Simulation summary

[BEEF-vdW] ZrRh₂ intermetallic, (100) film, ≈11 Å thick, Rh → Pt substitution at the outermost Rh sites: DOS near EF (about ±0.2 eV) = 0.784 states/eV per atom
[PBEsol] orthorhombic tantalum niobium germanide TaNbGe (001) surface (Pnma), 12.7 Å thick film: DOS near EF (about ±0.2 eV) = 0.568 states/eV per atom
[vdW-DF3-opt2] trigonal PtNi₃Cu₂Al₄ intermetallic (P3m1): DOS near EF (about ±0.2 eV) = 0.506 states/eV per atom
[LDA] tetragonal holmium manganese silicide HoMn₂Si₂ (I4/mmm): DOS near EF (about ±0.2 eV) = 3.503 states/eV per atom, electron spin polarization in an energy window around EF = -58.31 %, highest spin magnetic moment among all atomic sites = 3.641 μ_B
[HSE06] Mn2Co2SiGe (P-6m2), (11-20) surface, 4.0 Å film: DOS near EF (about ±0.2 eV) = 0.321 states/eV per atom, electron spin polarization in an energy window around EF = -6.13 %, highest spin magnetic moment among all atomic sites = 3.803 μ_B
[r2SCAN] orthorhombic vanadium nickel germanide VNiGe (110) surface (Pnma), 4.6 Å thick film: DOS near EF (about ±0.2 eV) = 0.699 states/eV per atom
[HSE06] tetragonal ordered Hf₀.₂Zr₀.₄Ti₀.₄N (110) surface (I4mm), 8.9 Å thick film: DOS near EF (about ±0.2 eV) = 0.306 states/eV per atom
[HSE06] tetragonal Hf₄CuGa intermetallic (P4/mcc), (101)-oriented surface, 4.0 Å thick film: DOS near EF (about ±0.2 eV) = 0.585 states/eV per atom